Calculated properties

Nb4Fe5Al3 [R-3m, no. 166] / r²SCAN / net spin moment 0.00 μB/atom
LiAl5Sb5I [Pmn21, no. 31] / r²SCAN+rVV10 / crystal density 4.10 g cm⁻³ / ΔE vs. competing phases 49 meV/atom / cohesive energy per atom 3.36 eV per atom
zirconium silicon selenide (ZrSiSe) [P4/nmm, no. 129] / r²SCAN+rVV10 / bulk modulus 107 GPa [experimental value: bulk modulus = 80 GPa (tetragonal P4/nmm, 298 K, Birch-Murnaghan fit, B0' = 16, high-pressure synchrotron XRD)]
KMn4Ir2As2 [P4/mmm] / r²SCAN / weighted surface energy of the Wulff shape 0.71 J m-2 / dominant facet family's share of the equilibrium crystal shape (ECS) area 62 % / equilibrium morphology flatness 3.35 / elongation of the equilibrium crystal shape 1 / Wulff crystal sphericity 0.72 / ΔE_f (5 nm particle) -0.387 eV per atom